First-principles data

With MACE-MPA-0 (machine-learned potential), we obtain for cubic Fe4Ga3Si (Im-3m, No. 229) a formation energy of -0.13 eV/atom.

Calculations on rhombohedral InGa6As3Sb4 (R3m, No. 160) with r2SCAN yield a formation energy of -0.26 eV/atom.

Calculations on cubic CoCl2 (Fm-3m, No. 225) with RPA@r2SCAN (remark: not the ground state) yield a formation energy of -0.62 eV/atom. When CoCl2 (R-3m) is measured, the formation enthalpy is -325.4 kJ/mol (298 K).

With HSE06, we obtain for tetragonal TiRh4Al5 (P4/mmm, No. 123) (remark: doubtful: it includes the strain energy of another functional's geometry) a formation energy of -1.17 eV/atom.

With PBEsol, we obtain for tetragonal ZrNb2Al4 (I4/mmm, No. 139) a formation energy of -0.41 eV/atom.

With PBEsol, we obtain for rhombohedral InGa2BP4 (R3m, No. 160) a formation energy of -0.12 eV/atom.

Calculations on PtCuPS2 (Cmc21) with r2SCAN-L yield a formation energy of -0.50 eV/atom.

With r2SCAN, we obtain for RbYIn2Br6 (R3) a formation energy of -1.67 eV/atom.

With LDA, we obtain for trigonal In2Ga2PSb3 (P3m1, No. 156) a formation energy of -0.05 eV/atom.

Calculations on triclinic C6H12N2O8 (P-1, No. 2) with MS1 (remark: doubtful: it includes the strain energy of another functional's geometry) yield a formation energy of -0.73 eV/atom.

With SevenNet-l3i5 (machine-learned potential), we obtain for monoclinic La7O5F11 (C2, No. 5) a formation energy of -3.98 eV/atom.

With HSE06, we obtain for trigonal Zn2InSb2 (P-3m1, No. 164) (remark: doubtful: it includes the strain energy of another functional's geometry) a formation energy of -0.05 eV/atom.

With PBEsol, we obtain for tetragonal Fe5Ge7 (I4mm, No. 107) a formation energy of -0.14 eV/atom.

With HSE06, we obtain for tetragonal Mg3Au4Al (I4/mmm, No. 139) a formation energy of -0.55 eV/atom.

With PET-MAD-S 1.6 (machine-learned potential), we obtain for hexagonal NbW3S4Se4 (P-6m2, No. 187) (remark: doubtful: it includes the strain energy of another functional's geometry) a formation energy of -0.84 eV/atom.

With PBEsol, we obtain for trigonal Rh5NiCu4 (P3m1, No. 156) a formation energy of 0.09 eV/atom.